crystal, space group, functional, result
Na2CuPuCl8, P-1, r²SCAN+rVV10, "m*_DOS (electrons) 14 mₑ; effective density of states for electrons at T = 300 K 1.3e+21 cm^-3; energy offset of the next same-spin conduction band 0.22 eV; energy separation to the opposite-spin conduction band minimum 1.09 eV; valence-band hole effective mass 6.8 mₑ; in-plane hole effective mass m*h,∥ 5.4 mₑ"
Rb2Li2ThO4, C2/m, r²SCAN, m*_DOS (electrons) 0.50 mₑ; effective density of states for electrons at T = 300 K 8.8e+18 cm^-3; energy separation between the two lowest conduction bands 0.78 eV; valence-band hole effective mass 5.9 mₑ; valence-band density-of-states effective mass 14 mₑ; effective valence band density of states (300 K) 1.3e+21 cm^-3
BaAgScS3, Pnma, r²SCAN, m*_DOS (electrons) 1.5 mₑ; effective density of states for electrons at T = 300 K 4.6e+19 cm^-3; energy separation between the two lowest conduction bands 0.00 eV; valence-band hole effective mass 0.90 mₑ; valence-band density-of-states effective mass 1.1 mₑ; effective valence band density of states (300 K) 2.9e+19 cm^-3
Tl3La2TmS6, C2/m, r²SCAN+rVV10, m*_DOS (electrons) 1.4 mₑ; effective density of states for electrons at T = 300 K 4e+19 cm^-3; energy separation between the two lowest conduction bands 0.26 eV; valence-band hole effective mass 0.42 mₑ; valence-band density-of-states effective mass 0.44 mₑ; effective valence band density of states (300 K) 7.3e+18 cm^-3
LaBr2F, P63/mmc, r²SCAN+rVV10, m*_DOS (electrons) 32 mₑ; effective density of states for electrons at T = 300 K 4.6e+21 cm^-3; energy separation between the two lowest conduction bands 0.00 eV; valence-band hole effective mass 1.1 mₑ; valence-band density-of-states effective mass 1.5 mₑ; effective valence band density of states (300 K) 4.6e+19 cm^-3
BaLu2Se4, Pnma, r²SCAN+rVV10, m*_DOS (electrons) 0.51 mₑ; effective density of states for electrons at T = 300 K 9e+18 cm^-3; energy separation between the two lowest conduction bands 0.30 eV; valence-band hole effective mass 0.66 mₑ; valence-band density-of-states effective mass 0.99 mₑ; effective valence band density of states (300 K) 2.5e+19 cm^-3
RbAtF2, R-3m, r²SCAN, m*_DOS (electrons) 0.88 mₑ; effective density of states for electrons at T = 300 K 2.1e+19 cm^-3; energy separation between the two lowest conduction bands 2.76 eV; valence-band hole effective mass 2.3 mₑ; valence-band density-of-states effective mass 5.0 mₑ; effective valence band density of states (300 K) 2.8e+20 cm^-3
RbPbInCl4, I4mm, r²SCAN+rVV10, m*_DOS (electrons) 4.0 mₑ; effective density of states for electrons at T = 300 K 2e+20 cm^-3; energy separation between the two lowest conduction bands 0.00 eV; valence-band hole effective mass 0.39 mₑ; valence-band density-of-states effective mass 1.1 mₑ; effective valence band density of states (300 K) 3e+19 cm^-3
Rb2Sc2HfTe6, C2/m, r²SCAN+rVV10, m*_DOS (electrons) 1.9 mₑ; effective density of states for electrons at T = 300 K 6.5e+19 cm^-3; energy separation between the two lowest conduction bands 0.10 eV; valence-band hole effective mass 0.38 mₑ; valence-band density-of-states effective mass 1.0 mₑ; effective valence band density of states (300 K) 2.6e+19 cm^-3
Cu3Mo2O10, P2_1/c, r²SCAN, m*_DOS (electrons) 1.9 mₑ; effective density of states for electrons at T = 300 K 6.5e+19 cm^-3; energy offset of the next same-spin conduction band 0.00 eV; energy separation to the opposite-spin conduction band minimum 0.15 eV; valence-band hole effective mass 3.0 mₑ; valence-band density-of-states effective mass 2.0 mₑ
Pr2Mn3Sb4S12, P-1, r²SCAN, m*_DOS (electrons) 0.94 mₑ; effective density of states for electrons at T = 300 K 2.3e+19 cm^-3; energy offset of the next same-spin conduction band 0.01 eV; valence-band hole effective mass 3.0 mₑ; valence-band density-of-states effective mass 3.6 mₑ; effective valence band density of states (300 K) 1.7e+20 cm^-3
Ag2CoScF7, Imma, r²SCAN+U, m*_DOS (electrons) 0.61 mₑ; effective density of states for electrons at T = 300 K 1.2e+19 cm^-3; energy offset of the next same-spin conduction band 1.66 eV; valence-band hole effective mass 10 mₑ; valence-band density-of-states effective mass 16 mₑ; effective valence band density of states (300 K) 1.6e+21 cm^-3
GaSbO4, I41md, r²SCAN, m*_DOS (electrons) 0.26 mₑ; effective density of states for electrons at T = 300 K 3.2e+18 cm^-3; energy separation between the two lowest conduction bands 3.22 eV; valence-band hole effective mass 1.6 mₑ; valence-band density-of-states effective mass 1.5 mₑ; effective valence band density of states (300 K) 4.7e+19 cm^-3
SiO2, P2/c, r²SCAN, m*_DOS (electrons) 0.64 mₑ; effective density of states for electrons at T = 300 K 1.3e+19 cm^-3; energy separation between the two lowest conduction bands 0.35 eV; valence-band hole effective mass 9.8 mₑ; valence-band density-of-states effective mass 6.2 mₑ; effective valence band density of states (300 K) 3.9e+20 cm^-3
BiCdO3, R3, r²SCAN, m*_DOS (electrons) 2.3 mₑ; effective density of states for electrons at T = 300 K 8.6e+19 cm^-3; energy separation between the two lowest conduction bands 2.37 eV; valence-band hole effective mass 3.1 mₑ; valence-band density-of-states effective mass 9.9 mₑ; effective valence band density of states (300 K) 7.9e+20 cm^-3
ordered W0.5Mo0.5TeSe, P3m1, r²SCAN+rVV10, m*_DOS (electrons) 1.3 mₑ; effective density of states for electrons at T = 300 K 3.6e+19 cm^-3; energy separation between the two lowest conduction bands 0.21 eV; valence-band hole effective mass 0.83 mₑ; valence-band density-of-states effective mass 1.3 mₑ; effective valence band density of states (300 K) 3.9e+19 cm^-3